Simulation summary

When an added Ti atom (bonded to 6 O at 1.78 to 2.27 Å; 0.4 Å into the amorphous HfO2 from the interface) at Ti on Hf's site (charge 0; 0.4 Å into the amorphous HfO2 from the interface) in a stack of bilayer of a-HfO2 on top of a-SiO2 is calculated with r²SCAN ΔSCF on HSE06 geometries (remark: atoms' shifts narrowly missed their lab check; one small model of the interface; a final state kept from drawing electrons into an empty level), the Ti 2p3/2 BE vs. amorphous HfO2 VBM (calibrated to one measured line) is 456.57 eV.
When a surface Ti atom (bonded to H and 5 N; 0.1 Å below the adsorbate-free surface's top heavy atom; one of 2 alike) beside intact adsorbed trisilylamine on bare TiN (100) substrate (surface concentration Γ = 0.86 nm⁻²) is calculated with RPBE ΔSCF on r²SCAN+rVV10 geometries (remark: its lab check passed, but had no case like this; its calibration, in a metal, may not carry over; at best metastable, as a reacted form is lower), the binding energy Eb of the titanium 2p3/2 level with respect to the Fermi energy after calibration to one experimental line is 454.81 eV.
We ran LAK ΔSCF on r²SCAN geometries on an added Ti atom (bonded to 6 O at 1.77 to 2.65 Å; 3.2 Å into the monoclinic HfO2(010) from the electrode's outer plane) at Ti on Hf's site (3.2 Å into the monoclinic HfO2(010) from the electrode's outer plane) in a stack of metal-insulator-metal stack of monoclinic (010) HfO2 with (001) TiN electrodes and an additional oxygen dose of 3.7 × 10¹⁴ atoms/cm² (remark: atoms' shifts narrowly missed their lab check; one small model of the interface; a final state screened by an electron from the metal, up to 1 eV under the poorly screened one) and found that its binding energy of the titanium 2p3/2 core level from the Fermi energy, calibrated using one experimental line is 456.72 eV and its Ti 2p core-level shift (CLS) referenced to the mean binding energy within the electrode in the absence of the defect is 1.89 eV.
We ran HSE06 ΔSCF on r²SCAN+rVV10 geometries on a Ti atom (bonded to 4 O, and to O of the surface) of intact adsorbed Ti(OiPr)4 on hydroxyl-covered (0001) face of alpha-Al2O3 bearing 15.3 bridged OH groups per square nanometre (surface concentration Γ = 0.73 nm⁻²) (remark: its lab check passed, but had no case like this; its calibration, in a metal, may not carry over; less sure, as electrons probably drifted into a level that the hole pulls down; less sure for a transition metal in a compound) and found that its Ti 2p3/2 binding energy (referenced to the vacuum level of the adsorbate-free surface, calibrated to one measured line) is 462.24 eV.